{"formula": "La5Sb4P", "sg": "R-3m", "xc": "r2SCAN+rVV10", "ΔH_f [eV atom⁻¹]": -1.56}